Computed values

According to r²SCAN with HSE06 band edges, Mg2La in contact with 3C-SiC(100) (remark: this method failed its lab check) has an n-type SBH of 0.36 eV and a p-type SBH of 1.86 eV.

According to r²SCAN+rVV10, a PtSSe/MoxW1−xS2 (x = 0.5) heterobilayer has an E_bind of 16.06 meV/Å², an interlayer distance of 3.442 Å and an interface dipole energy of -0.037 eV.

According to r²SCAN+rVV10 with HSE06 band edges, Rb2S(110)/BiOF(001) has a band offset VBM(Rb2S) − VBM(BiOF) of 1.67 eV.

At the r²SCAN+rVV10 level, F-43m AlSb(110) on I-42d SiO2(100) shows a shortest interatomic distance across the interface of 1.72 Å.

At the r²SCAN with HSE06 band edges level, Tm on AlSb(001) (remark: this method failed a lab check: a barrier's change between two contacts on one III–V crystal; this method failed a lab check: a barrier's change between two nitrides or other such compounds on Si or Ge; 4f levels left out) shows an n-type SBH of 0.60 eV and a p-type SBH of 0.97 eV.

At the r²SCAN+rVV10 with HSE06 band edges level, monolayer α-In2Se3 (tetrahedral In down) on CoSi2(111) (remark: this method failed a lab check: a barrier's change between two contacts, against spectra) shows an n-type SBH of 0.661 eV and a p-type SBH of 0.877 eV.

At the r²SCAN level, VPt2 in contact with GaN(0001) shows a specific interface energy γi of 1.64 J m⁻².

According to r²SCAN+rVV10, P6/mmm AlB2(0001) on Pnma YF3(010) has a shortest interatomic distance across the interface of 2.83 Å and an interface dipole potential of 0.05 eV.